Calculated properties

Calculations on ScAs3Te6 [R3m, No. 160] with HSE06+D3(BJ) yield a ΔHf of -0.36 eV per atom.

With r2SCAN meta-GGA, we obtain for Ga2AlBP4 [P-42m, No. 111] a ΔHf of -0.42 eV per atom.

Calculations on Y3ScAu4 [P4/mmm, No. 123] with HSE06 hybrid DFT yield a ΔHf of -0.88 eV per atom.

Calculations on ScZn5 [F-43m] with PET-OMat-S (machine-learned potential) yield a ΔHf of -0.11 eV per atom.

Calculations on In2Ga4N4SbAs [C2, No. 5] with PET-OMat-S (machine-learned potential) yield a ΔHf of -0.08 eV per atom.

With GGA-PBEsol, we obtain for NaInGa2S4 [I4/m, No. 87] a ΔHf of -0.68 eV per atom.

With r2SCAN meta-GGA, we obtain for Nb3TiCN3 [P4mm, No. 99] a ΔHf of -1.20 eV per atom.

With r2SCAN meta-GGA, we obtain for BaNiLiGa [R3m, No. 160] a ΔHf of -0.23 eV per atom.

With PET-OMat-S (machine-learned potential), we obtain for Mg2HgZn3Te6 [P3m1, No. 156] a ΔHf of -0.54 eV per atom.

With GGA-PBEsol, we obtain for TaMnRu2 [P4/mmm] a ΔHf of -0.20 eV per atom.

With r2SCAN meta-GGA, we obtain for Al3B2As5 [R3m, No. 160] a ΔHf of -0.19 eV per atom.

Calculations on HfV2Si6 [C222, No. 21] with vdW-DF yield a ΔHf of -0.23 eV per atom.